DFT results

a near-interface N vacancy in SiO<sub>2</sub>/Si<sub>3</sub>N<sub>4</sub> (1.8 Å into the amorphous Si3N4 from interface 1, at a site bonded to 3 Si) was studied in TASK (remark: one site in one model; the defect moves or rebonds away from this site; the same calculation in HSE06 missed its lab check), where its transition level above valence band of amorphous Si3N4 (+1/-1) equals 1.89 eV.